formula  space group  method  modulus of elasticity in shear [GPa]  Young's modulus [GPa]
K4TeO4  P-1, #2  r²SCAN  13  34
CuPS3  P4_2/mnm, #136  r²SCAN  16  40